First-principles data

Q: What does HSE06-D3//r2SCAN+rVV10 give for N2H4 adsorbed on Si0.5Ge0.5(100), with OH on each dimer's Si and H on its Ge, on alternate sides of the row (coverage 0.82 per nm², intact) (remark: not checked against measurements; one random arrangement of the alloy)?
A: The adsorption energy (negative if bound) is -0.79 eV.